mBJ gives ordered GeZr<sub>0.5</sub>Ti<sub>0.5</sub>O<sub>3</sub> (space group Amm2) a hole mass (harmonic mean over directions) of 0.942 m_e.
DFT-r2SCAN gives H2Mg2SiO5 (space group Imm2) (-1% biaxial strain in the (001) plane) a hole mass (harmonic mean over directions) of 5.809 m_e, an energy relative to the unstrained cell of 1.284 meV/atom and a mean in-plane stress, positive in tension of -1.628 GPa.
rVV10 gives Ga<sub>2</sub>B<sub>2</sub>N<sub>3</sub>As (space group Pmm2) (P = 4 GPa) a hole mass (harmonic mean over directions) of 1.118 m_e.
r²SCAN+D3(BJ) predicts that In6P5As (space group C222) (+1.2% biaxial strain in the (001) plane) has a hole mass (harmonic mean over directions) of 0.134 m_e.
DFT-r2SCAN gives NaLiY2S4 (space group P1) (P1 order) (remark: doubtful) a hole mass (harmonic mean over directions) of 1.481 m_e.
DFT-PBEsol predicts that CsCl-type CsI (space group Pm-3m) (at 4 GPa) (remark: doubtful) has a hole mass (harmonic mean over directions) of 0.705 m_e.
DFT-PBE predicts that ordered Ba<sub>0.5</sub>Sr<sub>0.5</sub>HfO<sub>3</sub> (space group P4/mmm) (-1% (001) biaxial strain) (remark: doubtful) has a hole mass (harmonic mean over directions) of 1.259 m_e.
DFT (LDA) gives a sheet of calcium dichloride (in-plane uniaxial ε = +1.5%, ⊥ shortest lattice translation) (remark: doubtful) a hole mass (harmonic mean over directions) of 3.016 m_e.